AuLaSe3Sr [Pnma, No. 62] / r²SCAN+rVV10 / principal component of the electric field gradient at the gold site -9.11 ×10²¹ V/m² / Au quadrupolar asymmetry parameter ηQ 0.84 / modulus of the gold nuclear quadrupole coupling e²Qq/h 121 MHz / highest zero-field quadrupole resonance frequency of the Au nuclei 67.0 MHz
Ag2AuGeSe4 [I-4, No. 82] / r²SCAN+rVV10 / principal component of the electric field gradient at the gold site -3.68 ×10²¹ V/m² / Au quadrupolar asymmetry parameter ηQ 0.00 / modulus of the gold nuclear quadrupole coupling e²Qq/h 48.7 MHz / highest zero-field quadrupole resonance frequency of the Au nuclei 24.4 MHz
AgAuBa4 [P4/mmm, No. 123] / r²SCAN / principal component of the electric field gradient at the barium site -2.01 ×10²¹ V/m² / modulus of the barium nuclear quadrupole coupling e²Qq/h 11.5 MHz / highest zero-field quadrupole resonance frequency of the Ba nuclei 5.98 MHz / principal component of the electric field gradient at the silver site -0.80 ×10²¹ V/m²
CaIr4Y [F-43m, No. 216] / r²SCAN / principal component of the electric field gradient at the iridium site -21.0 ×10²¹ V/m² / Ir quadrupolar asymmetry parameter ηQ 0.00 / modulus of the iridium nuclear quadrupole coupling e²Qq/h 414 MHz / highest zero-field quadrupole resonance frequency of the Ir nuclei 207 MHz